Relaxed structures from a DFT study of CO adsorbed on bare TaC(100)

They can include metastable forms and reference structures, such as a clean host or a free molecule. Learned potentials proposed many of the starting structures, and made any amorphous part.

A slab (C53OTa52), relaxed in r2SCAN+rVV10 with the first 52 atoms held:
106
Lattice="11.3545 0 0 0 11.3545 0 0 0 24" pbc="T T F"
C 0 0 5
Ta 2.184 0.437 5
C 4.367 0.873 5
Ta 6.551 1.31 5
C 8.734 1.747 5
Ta 10.918 2.184 5
C 1.747 2.62 5
Ta 3.93 3.057 5
C 6.114 3.494 5
Ta 8.298 3.93 5
C 10.481 4.367 5
Ta 1.31 4.804 5
C 3.494 5.241 5
Ta 5.677 5.677 5
C 7.861 6.114 5
Ta 10.044 6.551 5
C 0.873 6.987 5
Ta 3.057 7.424 5
C 5.241 7.861 5
Ta 7.424 8.298 5
C 9.608 8.734 5
Ta 0.437 9.171 5
C 2.62 9.608 5
Ta 4.804 10.044 5
C 6.987 10.481 5
Ta 9.171 10.918 5
Ta 0 0 7.227
C 2.184 0.437 7.227
Ta 4.367 0.873 7.227
C 6.551 1.31 7.227
Ta 8.734 1.747 7.227
C 10.918 2.184 7.227
Ta 1.747 2.62 7.227
C 3.93 3.057 7.227
Ta 6.114 3.494 7.227
C 8.298 3.93 7.227
Ta 10.481 4.367 7.227
C 1.31 4.804 7.227
Ta 3.494 5.241 7.227
C 5.677 5.677 7.227
Ta 7.861 6.114 7.227
C 10.044 6.551 7.227
Ta 0.873 6.987 7.227
C 3.057 7.424 7.227
Ta 5.241 7.861 7.227
C 7.424 8.298 7.227
Ta 9.608 8.734 7.227
C 0.437 9.171 7.227
Ta 2.62 9.608 7.227
C 4.804 10.044 7.227
Ta 6.987 10.481 7.227
C 9.171 10.918 7.227
Ta 2.187 0.438 9.389
Ta 6.55 1.314 9.389
Ta 10.917 2.176 9.383
Ta 3.93 3.057 9.383
Ta 8.298 3.938 9.383
Ta 1.311 4.8 9.389
Ta 5.673 5.676 9.389
Ta 10.033 6.604 9.436
Ta 3.049 7.425 9.382
Ta 7.477 8.309 9.436
C 9.608 8.734 9.406
Ta 0.384 9.159 9.435
Ta 4.812 10.044 9.383
Ta 9.182 10.865 9.435
C 4.368 0.87 9.476
C 8.737 1.74 9.473
C 1.744 2.62 9.476
C 6.117 3.494 9.476
C 10.479 4.373 9.473
C 3.493 5.244 9.476
C 7.858 6.116 9.48
C 0.872 6.985 9.48
C 5.247 7.863 9.473
C 2.614 9.605 9.473
C 6.989 10.483 9.48
C 0.002 11.352 9.48
Ta 0.013 0.014 11.546
Ta 4.359 0.873 11.537
Ta 8.738 1.743 11.538
Ta 1.746 2.628 11.537
Ta 6.114 3.485 11.537
Ta 10.477 4.371 11.539
Ta 3.502 5.241 11.537
Ta 7.848 6.099 11.545
Ta 0.888 6.974 11.546
Ta 5.244 7.865 11.539
Ta 2.616 9.604 11.539
Ta 6.973 10.494 11.546
C 2.187 0.438 11.714
C 6.549 1.314 11.714
C 10.921 2.185 11.715
C 3.93 3.057 11.717
C 8.295 3.929 11.715
C 1.312 4.8 11.714
C 5.673 5.676 11.714
C 10.05 6.522 11.72
C 3.058 7.421 11.715
C 7.396 8.292 11.72
Ta 9.607 8.733 11.653
C 0.465 9.176 11.72
C 4.803 10.047 11.715
C 9.166 10.945 11.721
C 9.597 8.712 13.802
O 9.587 8.691 14.944

A slab (C53OTa52), relaxed in r2SCAN+rVV10 with the first 52 atoms held:
106
Lattice="11.3545 0 0 0 11.3545 0 0 0 24" pbc="T T F"
C 0 0 5
Ta 2.184 0.437 5
C 4.367 0.873 5
Ta 6.551 1.31 5
C 8.734 1.747 5
Ta 10.918 2.184 5
C 1.747 2.62 5
Ta 3.93 3.057 5
C 6.114 3.494 5
Ta 8.298 3.93 5
C 10.481 4.367 5
Ta 1.31 4.804 5
C 3.494 5.241 5
Ta 5.677 5.677 5
C 7.861 6.114 5
Ta 10.044 6.551 5
C 0.873 6.987 5
Ta 3.057 7.424 5
C 5.241 7.861 5
Ta 7.424 8.298 5
C 9.608 8.734 5
Ta 0.437 9.171 5
C 2.62 9.608 5
Ta 4.804 10.044 5
C 6.987 10.481 5
Ta 9.171 10.918 5
Ta 0 0 7.227
C 2.184 0.437 7.227
Ta 4.367 0.873 7.227
C 6.551 1.31 7.227
Ta 8.734 1.747 7.227
C 10.918 2.184 7.227
Ta 1.747 2.62 7.227
C 3.93 3.057 7.227
Ta 6.114 3.494 7.227
C 8.298 3.93 7.227
Ta 10.481 4.367 7.227
C 1.31 4.804 7.227
Ta 3.494 5.241 7.227
C 5.677 5.677 7.227
Ta 7.861 6.114 7.227
C 10.044 6.551 7.227
Ta 0.873 6.987 7.227
C 3.057 7.424 7.227
Ta 5.241 7.861 7.227
C 7.424 8.298 7.227
Ta 9.608 8.734 7.227
C 0.437 9.171 7.227
Ta 2.62 9.608 7.227
C 4.804 10.044 7.227
Ta 6.987 10.481 7.227
C 9.171 10.918 7.227
Ta 2.188 0.443 9.375
Ta 6.556 1.306 9.382
Ta 10.925 2.183 9.379
Ta 3.925 3.053 9.383
Ta 8.291 3.933 9.384
Ta 1.312 4.8 9.378
Ta 5.679 5.686 9.392
Ta 10.034 6.59 9.399
Ta 3.052 7.424 9.385
Ta 7.438 8.308 9.353
Ta 0.411 9.164 9.398
Ta 4.841 10.045 9.403
Ta 9.141 10.873 9.436
C 11.351 0 9.473
C 4.369 0.871 9.479
C 8.737 1.745 9.47
C 1.745 2.62 9.47
C 6.11 3.494 9.467
C 10.476 4.375 9.475
C 3.495 5.242 9.473
C 7.858 6.12 9.474
C 0.877 6.985 9.473
C 5.245 7.863 9.468
C 9.598 8.729 9.511
C 2.62 9.61 9.468
C 6.987 10.476 9.499
Ta 0.003 0.03 11.533
Ta 4.343 0.886 11.541
Ta 8.749 1.776 11.533
Ta 1.742 2.628 11.533
Ta 6.106 3.48 11.529
Ta 10.482 4.371 11.53
Ta 3.495 5.222 11.532
Ta 7.842 6.043 11.54
Ta 0.903 6.964 11.541
Ta 5.176 7.83 11.529
Ta 2.61 9.616 11.526
Ta 6.947 10.581 11.648
C 9.201 10.968 11.622
C 2.19 0.441 11.708
C 6.548 1.318 11.749
C 10.923 2.186 11.71
C 3.926 3.059 11.714
C 8.298 3.935 11.729
C 1.305 4.802 11.715
C 5.666 5.673 11.688
C 10.045 6.544 11.708
C 3.049 7.423 11.734
Ta 9.746 8.723 11.705
C 0.449 9.172 11.746
C 4.791 10.052 11.713
C 7.322 8.193 12.063
C 7.838 9.128 13.001
O 8.98 8.908 13.633

A slab (C53OTa52), relaxed in rev-vdW-DF2 with the first 52 atoms held:
106
Lattice="11.3795 0 0 0 11.3795 0 0 0 24.0528" pbc="T T F"
C 0 0 5.011
Ta 2.189 0.438 5.011
C 4.377 0.875 5.011
Ta 6.565 1.313 5.011
C 8.753 1.751 5.011
Ta 10.942 2.189 5.011
C 1.751 2.626 5.011
Ta 3.939 3.064 5.011
C 6.128 3.502 5.011
Ta 8.316 3.939 5.011
C 10.504 4.377 5.011
Ta 1.313 4.815 5.011
C 3.502 5.253 5.011
Ta 5.69 5.69 5.011
C 7.878 6.128 5.011
Ta 10.066 6.565 5.011
C 0.875 7.002 5.011
Ta 3.064 7.44 5.011
C 5.253 7.878 5.011
Ta 7.44 8.316 5.011
C 9.629 8.753 5.011
Ta 0.438 9.191 5.011
C 2.626 9.629 5.011
Ta 4.815 10.066 5.011
C 7.002 10.504 5.011
Ta 9.191 10.942 5.011
Ta 0 0 7.243
C 2.189 0.438 7.243
Ta 4.377 0.875 7.243
C 6.565 1.313 7.243
Ta 8.753 1.751 7.243
C 10.942 2.189 7.243
Ta 1.751 2.626 7.243
C 3.939 3.064 7.243
Ta 6.128 3.502 7.243
C 8.316 3.939 7.243
Ta 10.504 4.377 7.243
C 1.313 4.815 7.243
Ta 3.502 5.253 7.243
C 5.69 5.69 7.243
Ta 7.878 6.128 7.243
C 10.066 6.565 7.243
Ta 0.875 7.002 7.243
C 3.064 7.44 7.243
Ta 5.253 7.878 7.243
C 7.44 8.316 7.243
Ta 9.629 8.753 7.243
C 0.438 9.191 7.243
Ta 2.626 9.629 7.243
C 4.815 10.066 7.243
Ta 7.002 10.504 7.243
C 9.191 10.942 7.243
C 0 0 9.429
Ta 6.57 1.312 9.407
Ta 3.942 3.064 9.412
Ta 8.316 3.942 9.413
Ta 1.312 4.809 9.407
Ta 5.69 5.69 9.409
Ta 10.068 6.571 9.407
Ta 3.064 7.437 9.413
Ta 7.437 8.316 9.413
Ta 4.809 10.068 9.407
Ta 2.143 0.428 9.452
C 4.371 0.873 9.494
C 8.755 1.753 9.501
Ta 10.952 2.142 9.451
C 1.753 2.624 9.501
C 6.128 3.499 9.496
C 10.506 4.371 9.494
C 3.499 5.251 9.496
C 7.881 6.128 9.496
C 0.873 7.009 9.494
C 5.251 7.881 9.496
C 9.627 8.755 9.501
Ta 0.428 9.237 9.452
C 2.624 9.627 9.501
C 7.009 10.506 9.494
Ta 9.237 10.952 9.451
Ta 4.374 0.872 11.568
Ta 8.739 1.762 11.573
Ta 1.762 2.639 11.573
Ta 6.12 3.502 11.566
Ta 10.507 4.374 11.568
Ta 3.502 5.258 11.566
Ta 7.878 6.12 11.566
Ta 0.872 7.006 11.568
Ta 5.258 7.878 11.566
Ta 9.617 8.739 11.573
Ta 2.639 9.617 11.573
Ta 7.006 10.507 11.568
Ta 0 0 11.676
C 2.214 0.443 11.742
C 6.563 1.316 11.739
C 10.937 2.214 11.742
C 3.943 3.065 11.737
C 8.315 3.943 11.737
C 1.316 4.816 11.739
C 5.69 5.69 11.741
C 10.064 6.563 11.739
C 3.065 7.437 11.737
C 7.437 8.315 11.737
C 0.443 9.166 11.742
C 4.816 10.064 11.739
C 9.166 10.937 11.742
C 0 0.001 13.831
O 0 0.001 14.982

A slab (C53OTa52), relaxed in vdW-DF2 with the first 52 atoms held:
106
Lattice="11.6168 0 0 0 11.6168 0 0 0 24.5544" pbc="T T F"
C 0 0 5.115
Ta 2.235 0.447 5.115
C 4.468 0.893 5.115
Ta 6.702 1.34 5.115
C 8.936 1.787 5.115
Ta 11.17 2.235 5.115
C 1.787 2.68 5.115
Ta 4.021 3.128 5.115
C 6.255 3.575 5.115
Ta 8.49 4.021 5.115
C 10.723 4.468 5.115
Ta 1.34 4.915 5.115
C 3.575 5.362 5.115
Ta 5.808 5.808 5.115
C 8.043 6.255 5.115
Ta 10.276 6.702 5.115
C 0.893 7.148 5.115
Ta 3.128 7.596 5.115
C 5.362 8.043 5.115
Ta 7.596 8.49 5.115
C 9.83 8.936 5.115
Ta 0.447 9.383 5.115
C 2.68 9.83 5.115
Ta 4.915 10.276 5.115
C 7.148 10.723 5.115
Ta 9.383 11.17 5.115
Ta 0 0 7.394
C 2.235 0.447 7.394
Ta 4.468 0.893 7.394
C 6.702 1.34 7.394
Ta 8.936 1.787 7.394
C 11.17 2.235 7.394
Ta 1.787 2.68 7.394
C 4.021 3.128 7.394
Ta 6.255 3.575 7.394
C 8.49 4.021 7.394
Ta 10.723 4.468 7.394
C 1.34 4.915 7.394
Ta 3.575 5.362 7.394
C 5.808 5.808 7.394
Ta 8.043 6.255 7.394
C 10.276 6.702 7.394
Ta 0.893 7.148 7.394
C 3.128 7.596 7.394
Ta 5.362 8.043 7.394
C 7.596 8.49 7.394
Ta 9.83 8.936 7.394
C 0.447 9.383 7.394
Ta 2.68 9.83 7.394
C 4.915 10.276 7.394
Ta 7.148 10.723 7.394
C 9.383 11.17 7.394
C 0 0 9.635
Ta 6.707 1.339 9.589
Ta 11.185 2.17 9.649
Ta 4.028 3.13 9.597
Ta 8.487 4.028 9.598
Ta 1.339 4.91 9.589
Ta 5.808 5.808 9.592
Ta 10.278 6.708 9.589
Ta 3.13 7.588 9.598
Ta 7.588 8.487 9.598
Ta 4.91 10.278 9.589
Ta 9.447 11.185 9.649
Ta 2.171 0.432 9.65
C 4.461 0.89 9.71
C 8.936 1.792 9.719
C 1.792 2.681 9.719
C 6.255 3.571 9.715
C 10.726 4.461 9.71
C 3.571 5.361 9.715
C 8.046 6.255 9.715
C 0.89 7.156 9.71
C 5.361 8.046 9.715
C 9.825 8.936 9.719
Ta 0.432 9.447 9.65
C 2.681 9.825 9.719
C 7.156 10.726 9.71
Ta 4.463 0.886 11.812
Ta 8.914 1.807 11.82
Ta 1.807 2.702 11.82
Ta 6.24 3.574 11.815
Ta 10.73 4.463 11.812
Ta 3.574 5.376 11.815
Ta 8.044 6.24 11.815
Ta 0.886 7.154 11.812
Ta 5.376 8.044 11.815
Ta 9.81 8.914 11.82
Ta 2.702 9.81 11.82
Ta 7.154 10.73 11.812
Ta 0 0 11.945
C 2.265 0.453 11.982
C 6.701 1.344 11.983
C 11.164 2.265 11.982
C 4.026 3.129 11.98
C 8.488 4.026 11.98
C 1.344 4.915 11.983
C 5.808 5.808 11.986
C 10.274 6.701 11.983
C 3.129 7.592 11.98
C 7.592 8.488 11.98
C 0.453 9.352 11.982
C 4.915 10.274 11.983
C 9.352 11.164 11.982
C 0 0.001 14.142
O 0 0.001 15.294

A slab (C53OTa52), relaxed in RPBE with the first 52 atoms held:
106
Lattice="11.4601 0 0 0 11.4601 0 0 0 24.2232" pbc="T T F"
C 0 0 5.047
Ta 2.204 0.441 5.047
C 4.408 0.881 5.047
Ta 6.612 1.322 5.047
C 8.815 1.763 5.047
Ta 11.02 2.204 5.047
C 1.763 2.644 5.047
Ta 3.966 3.085 5.047
C 6.171 3.526 5.047
Ta 8.375 3.966 5.047
C 10.579 4.408 5.047
Ta 1.322 4.849 5.047
C 3.526 5.29 5.047
Ta 5.73 5.73 5.047
C 7.934 6.171 5.047
Ta 10.137 6.612 5.047
C 0.881 7.052 5.047
Ta 3.085 7.493 5.047
C 5.29 7.934 5.047
Ta 7.493 8.375 5.047
C 9.697 8.815 5.047
Ta 0.441 9.256 5.047
C 2.644 9.697 5.047
Ta 4.849 10.137 5.047
C 7.052 10.579 5.047
Ta 9.256 11.02 5.047
Ta 0 0 7.294
C 2.204 0.441 7.294
Ta 4.408 0.881 7.294
C 6.612 1.322 7.294
Ta 8.815 1.763 7.294
C 11.02 2.204 7.294
Ta 1.763 2.644 7.294
C 3.966 3.085 7.294
Ta 6.171 3.526 7.294
C 8.375 3.966 7.294
Ta 10.579 4.408 7.294
C 1.322 4.849 7.294
Ta 3.526 5.29 7.294
C 5.73 5.73 7.294
Ta 7.934 6.171 7.294
C 10.137 6.612 7.294
Ta 0.881 7.052 7.294
C 3.085 7.493 7.294
Ta 5.29 7.934 7.294
C 7.493 8.375 7.294
Ta 9.697 8.815 7.294
C 0.441 9.256 7.294
Ta 2.644 9.697 7.294
C 4.849 10.137 7.294
Ta 7.052 10.579 7.294
C 9.256 11.02 7.294
C 0 0 9.498
Ta 2.155 0.43 9.523
Ta 6.619 1.322 9.474
Ta 11.03 2.154 9.522
Ta 3.97 3.086 9.479
Ta 8.375 3.97 9.48
Ta 1.322 4.841 9.474
Ta 5.73 5.73 9.475
Ta 10.138 6.619 9.474
Ta 3.086 7.49 9.48
Ta 7.49 8.375 9.48
Ta 0.43 9.306 9.523
Ta 4.841 10.138 9.474
Ta 9.306 11.03 9.522
C 4.402 0.879 9.556
C 8.818 1.765 9.563
C 1.765 2.642 9.563
C 6.171 3.524 9.557
C 10.581 4.402 9.556
C 3.524 5.288 9.557
C 7.937 6.171 9.557
C 0.879 7.059 9.556
C 5.288 7.937 9.557
C 9.695 8.818 9.563
C 2.642 9.695 9.563
C 7.059 10.581 9.556
Ta 4.405 0.877 11.641
Ta 8.8 1.777 11.649
Ta 1.777 2.66 11.649
Ta 6.163 3.526 11.641
Ta 10.582 4.405 11.641
Ta 3.526 5.297 11.641
Ta 7.934 6.163 11.641
Ta 0.877 7.056 11.641
Ta 5.297 7.934 11.641
Ta 9.684 8.8 11.649
Ta 2.66 9.684 11.649
Ta 7.056 10.582 11.641
Ta 0 0 11.771
C 2.233 0.446 11.832
C 6.61 1.325 11.83
C 11.014 2.233 11.832
C 3.971 3.087 11.829
C 8.374 3.971 11.829
C 1.325 4.849 11.83
C 5.73 5.73 11.833
C 10.135 6.61 11.83
C 3.087 7.489 11.829
C 7.489 8.374 11.829
C 0.446 9.227 11.832
C 4.849 10.135 11.83
C 9.227 11.014 11.832
C 0 0.001 13.938
O 0 0.001 15.096
